Formula; System; Method; Remark; Result
bilayer of GaSe-type Ga2SSe (Se-Ga-Ga-S from the bottom) on H-MoTe2 in AbA AccA stacking; stacking written from the bottom layer up, anion sites capitalized, lattice mismatch fully accommodated by strain; rev-vdW-DF2; "not checked against measurements; sensitive to the choice of valence shells"; "energy relative to AbA BaaB stacking 73.97 meV per unit cell; interlayer separation measured between the facing planes of atoms 3.969 angstrom"
antiparallel bilayer of GaSe-type AlS on H-MoTe2 midway between AbA BaaB and AbA CbbC stacking; stacking written from the bottom layer up, anion sites capitalized, lattice mismatch fully accommodated by strain; HSE06-D3(BJ) on r²SCAN+rVV10 geometries; "not checked against measurements; sensitive to the layer spacing, which this method didn't relax"; energy relative to AbA BaaB stacking 28.54 meV per unit cell